First-principles data

- PbGe2Si3N8 (R-3m): PET-OMat-S+D3(BJ) (machine-learned potential) elastic stiffness coefficient c$_{44}$ 149.4 GPa, Hill-averaged Poisson ratio 0.194, isotropic aggregate V$_{P}$ 8.085 km/s, aggregate shear-wave velocity V$_{S}$ 4.983 km/s, elastic Debye temperature θ$_{D}$ 760.0 K
- Ag2ZnI4 (P-42m): PET-MAD-S 1.6 (machine-learned potential) wavenumber of the lowest-lying optical phonon at the Brillouin zone centre (negative if imaginary) 26.20 cm-1
- As1 Bi1 Ca2 K2 (P4mm): r²SCAN+SOC (remark: doubtful: it includes the strain energy of another functional's geometry) mixing energy relative to KCaAs and KCaBi in the P4/nmm structure 14.74 meV per atom
- divanadium hydride (V$_{2}$H) (C222): LDA near-Fermi-level density of states (DOS, window half-width ≈ 0.2 eV) 0.639 states/eV per atom, mean Fermi velocity ⟨v$_{F}$⟩ 3.625 10⁵ m/s